W on Hf's site near the interface of monoclinic HfO2(001) on amorphous SiO2, in monoclinic HfO2, 1.1 Å from interface 2, at a 7-O coordinated site by TASK (remark: one site in one model; shallow levels aren't counted; includes a wider rearrangement of the stack) → stable charge with the Fermi level at the VBM of monoclinic HfO2 2 e, stable charge with the Fermi level at the CBM of monoclinic HfO2 -3 e